Calculated properties

We ran HSE06 on a defect pair of a titanium substitutional on silicon and a chlorine substitutional on carbon in 4H-SiC (4H polytype, charge -1, spin 1, on the quasi-cubic site of C and the quasi-cubic site of Si, about Cs symmetry, nucleus: Si with 4 C at 1.81 to 1.91 Å, 3.17 Å from the atom with the most spin, mean of 2 alike) (remark: the isotropic part lacks core polarization) and found that its weakest principal silicon-29 hyperfine coupling is -6.72 MHz, its ²⁹Si principal hyperfine coupling constant (intermediate in magnitude) is -7.43 MHz and its largest-magnitude principal component of A(²⁹Si) is -8.72 MHz.